First-principles data

hexagonal Pd6In2Sb (P-62m, hexagonal) was studied in r²SCAN, where its interband ε2 averaged over 800–2500 nm equals 33. orthorhombic Y2ScRhGa3Ge2 (Amm2, orthorhombic) was studied in r²SCAN, where its interband ε2 averaged over 800–2500 nm equals 16. Within r²SCAN, monoclinic La2Ru2Ge2C (C2/m, monoclinic) is found to have an interband ε2 averaged over 800–2500 nm of 24. Within r²SCAN+rVV10, La2SnBi (Cmcm) is found to have an interband ε2 averaged over 800–2500 nm of 15. Within r²SCAN, orthorhombic HfTiRh2 (Cmcm, orthorhombic) is found to have an interband ε2 averaged over 800–2500 nm of 38. Within r²SCAN, Ag5Zn (Cm) is found to have an interband ε2 averaged over 800–2500 nm of 32. NbPt2 (Immm) was studied in r²SCAN, where its interband ε2 averaged over 800–2500 nm equals 23. Within r²SCAN, Ti4CSe5 (C2/m) is found to have an interband ε2 averaged over 800–2500 nm of 14. Within r²SCAN, YNi2Sb2 (P4/nmm) is found to have an interband ε2 averaged over 800–2500 nm of 33. Within r²SCAN, Ag4Au5Al (P4/mmm) is found to have an interband ε2 averaged over 800–2500 nm of 33. monoclinic Pd3Pt2In2 (C2/m, monoclinic) was studied in r²SCAN, where its interband ε2 averaged over 800–2500 nm equals 33. Within r²SCAN+rVV10, SrVP (P4/nmm) is found to have an interband ε2 averaged over 800–2500 nm of 18. Within r²SCAN, orthorhombic La3MoC3 (Cmcm, orthorhombic) is found to have an interband ε2 averaged over 800–2500 nm of 13. Within r²SCAN, trigonal SrY3Pt8 (P3m1, trigonal) is found to have an interband ε2 averaged over 800–2500 nm of 43. trigonal AgSb4Se7 (P-3m1, trigonal) was studied in r²SCAN+rVV10, where its interband ε2 averaged over 800–2500 nm equals 12. trigonal SrMgZn2Ge2 (P-3m1, trigonal) was studied in r²SCAN, where its interband ε2 averaged over 800–2500 nm equals 13. monoclinic Y2Ir2Sn (C2/c, monoclinic) was studied in r²SCAN, where its interband ε2 averaged over 800–2500 nm equals 32. Within r²SCAN, orthorhombic V4FeRu3 (Pmmm, orthorhombic) is found to have an interband ε2 averaged over 800–2500 nm of 45. Within r²SCAN, rhombohedral Bi3O3S (R-3, rhombohedral) is found to have an interband ε2 averaged over 800–2500 nm of 11. Within r²SCAN, hexagonal Ca3Sn (P63/m, hexagonal) is found to have an interband ε2 averaged over 800–2500 nm of 13. Within r²SCAN, orthorhombic Zr3NbRu4 (Pmmm, orthorhombic) is found to have an interband ε2 averaged over 800–2500 nm of 37. Y2RhSn4 (Amm2) was studied in r²SCAN, where its interband ε2 averaged over 800–2500 nm equals 29. tetragonal Ta2NbAl (P4/mmm, tetragonal) was studied in r²SCAN, where its interband ε2 averaged over 800–2500 nm equals 39. Within r²SCAN, monoclinic TiV5C6 (C2/m, monoclinic) is found to have an interband ε2 averaged over 800–2500 nm of 17. hexagonal Ta2Cr3Ge (P63/mmc, hexagonal) was studied in r²SCAN, where its interband ε2 averaged over 800–2500 nm equals 47. Within r²SCAN, orthorhombic Nb4AlC2 (Cmcm, orthorhombic) is found to have an interband ε2 averaged over 800–2500 nm of 34. Within r²SCAN, monoclinic Dy2Mo3Si4 (P21/c, monoclinic) is found to have an interband ε2 averaged over 800–2500 nm of 34. Within r²SCAN, monoclinic Mg2Sb (C2/m, monoclinic) is found to have an interband ε2 averaged over 800–2500 nm of 13. Within r²SCAN, ZrRh (Cmcm) is found to have an interband ε2 averaged over 800–2500 nm of 36. Pd8As2Te (C2/m) was studied in r²SCAN, where its interband ε2 averaged over 800–2500 nm equals 43. monoclinic BaCaLa2Te4 (P2/m, monoclinic) was studied in r²SCAN+rVV10, where its interband ε2 averaged over 800–2500 nm equals 3.0. Within r²SCAN, YPt6Cu6 (Immm) is found to have an interband ε2 averaged over 800–2500 nm of 48.